| formula | space group | method | result |
|---|---|---|---|
| Na₆SrI₈ | Fm3̄m, #225 | r2SCAN+rVV10 | shortest Na–I distance 3.21 Å; shortest Sr–I distance 3.26 Å |
| CsTlCrO₄ | P2₁/m, #11 | r²SCAN | shortest Cr–O distance 1.64 Å; shortest Tl–O distance 2.64 Å; shortest Cs–O distance 3.14 Å |
| HfRh3Zn2 | P-3m1 | r²SCAN | shortest Rh–Zn distance 2.58 Å; shortest Hf–Rh distance 2.64 Å |
| Ac₂PH₂Cl | P3̄m1, #164 | r²SCAN | shortest Ac–H distance 2.50 Å; shortest H–Cl distance 3.07 Å; shortest Ac–P distance 3.10 Å |